First-principles data

CuGa3As2Te2 (space group P-4m2) | DFT-r2SCAN | ΔHf -0.38 eV atom⁻¹
LiCaZn (space group C2/m), (20-1) surface | DFT-r2SCAN | work function Φ 2.79 eV
tetragonal Al₄PtNi₃ (space group No. 123), wavelength: 633, thickness: 10 | DFT-r2SCAN | smallest eigenvalue of the plasma frequency tensor 6.18 eV | ratio of the second-largest to the largest principal plasma energy 1 | optical reflectance for 633 nm light 36 % | plasmonic figure of merit −ε′/ε″ at 633 nm 0.00 | L* colour parameter 68 | a* 2
hexagonal Li₈GeO₆ (space group No. 185) | DFT-r2SCAN | lattice thermal conductivity along the a axis at 300 K from the Boltzmann transport equation with r2SCAN 7.63 W/mK | κ_lat,b (300 K, BTE, r2SCAN) 7.63 W/mK | phonon thermal conductivity along the c axis at 300 K from r2SCAN Boltzmann transport calculations 7.23 W/mK | mean free path above which phonons carry half of the heat at 300 K (Boltzmann transport, r²SCAN) 36.7 nm | direction-averaged phonon thermal conductivity of the isotopically pure crystal at 300 K from the Boltzmann transport equation with r2SCAN 7.67 W/mK | four-phonon contribution to the total scattering rate of heat-carrying phonons at 300 K (BTE, r2SCAN) 5.0 %